Calculated properties

When a Zr dopant on an Y site in cubic Y₂O₃ (site 8a, first shell 6 × O at 2.28 Å on average, μ_i = μ_i(elemental)) is calculated with rev-vdW-DF2 with HSE06 band edges (remark: not checked against measurements), the formation energy with Fermi level in mid gap is -0.16 eV and the most stable charge with Fermi level in mid gap is 1 e.
When a Bi dopant on a Si site in β-MoSi₂ (space group P6₂22, #180) (μ_i = μ_i(pure element) for every species) is calculated with rev-vdW-DF2 with HSE06 band edges (remark: an unsure finite-size correction; not checked against measurements), the formation energy with Fermi level in mid gap is 4.81 eV and the most stable charge with Fermi level in mid gap is 1 e.